[r²SCAN] an O vacancy with added H near the interface of amorphous HfO2 on amorphous InGaZnO4, 1.9 Å into the amorphous HfO2 from interface 1 (remark: one site in one model; includes a wider rearrangement of the stack; a lower structure may be missing; the passivant doesn't stay bonded at the defect; binding against interstitial H probably comes from the glass's unlike sites, not an attraction; not checked against measurements): binding energy (positive if bound) relative to interstitial H 5.6 Å into the amorphous HfO2 (Fermi level at mid-gap of amorphous InGaZnO4) = 0.36 eV